Calculated properties

ErH2Cl (P-3m1), no spin / r2SCAN+rVV10 / enthalpy of formation: -1.5 eV per atom